Calculations on tetragonal (P42/nmc) Hf0.5Zr0.5O2 with Se on 1.56% of the anion sites (stress-free, one quasi-random Hf16Zr16O63Se cell) with r2SCAN+rVV10 (remark: not checked against measurements; the tetragonal cell is distorted, and is tetragonal only on average) yield an average high-frequency dielectric constant ε_∞ of 4.99.